Crystal; Symmetry; Case; Method; Theoretical bandgap [eV]; expt.
GaAlAs2; P3m1, #156; -; DFT-r2SCAN; 1.30; -
Fe5PtPdNi3; Amm2, #38; -; DFT-PBEsol; 0.00; -
phosphorus (P); Pm-3m, #221; at 5 GPa; DFT (LDA); 0.00; P (bulk phosphorene (black phosphorus)) at ambient pressure: band gap = 0.3 eV (298 K, bulk)
InGaAsSb; Pmmn, #59; on the lattice of InAlAsSb; DFT-HSE06; 0.00; -